Tl12SiO4(TeO3)4 in I-43m | DFT-r2SCAN | magnetization M 0.0 μB/atom
Y3SbO6 in C2/c | DFT-HSE06 | magnetization M 0.0 μB/atom
HgHfSe2 in P-3m1 | r2SCAN+rVV10 | magnetization M 0.0 μB/atom
NaTeO3 in R3 | r2SCAN+rVV10 | magnetization M 0.0 μB/atom
Na4MoO4Te in P-42m | r2SCAN+rVV10 | magnetization M 0.0 μB/atom
Hf4NbC4N in Cm | DFT-PBEsol | magnetization M 0.0 μB/atom
ZnI2 in Ibam | HSE06+D3 | magnetization M 0.0 μB/atom
Bi5Hf2Ta15Nb2O54 in P1 | r2SCANh | magnetization M 0.0 μB/atom
Co2Cr3O12 in P2_1/c | DFT-r2SCAN | magnetization M 0.0 μB/atom
In3TaO7 in C2221 | DFT-r2SCAN | magnetization M 0.0 μB/atom
SrCuN in P4/mmm | r2SCAN+rVV10 | magnetization M 0.0 μB/atom
SrInBS4 in I222 | HSEsol | magnetization M 0.0 μB/atom
LiMg3InTeSe4 in P1 | r2SCAN+rVV10 | magnetization M 0.0 μB/atom
ZrCl in R-3m | r2SCAN+rVV10 | magnetization M 0.0 μB/atom
Hf9Ta7N24 in R3 | DFT-r2SCAN | magnetization M 0.0 μB/atom
Cu3MoAsSe3 in R3m | DFT-r2SCAN | magnetization M 0.0 μB/atom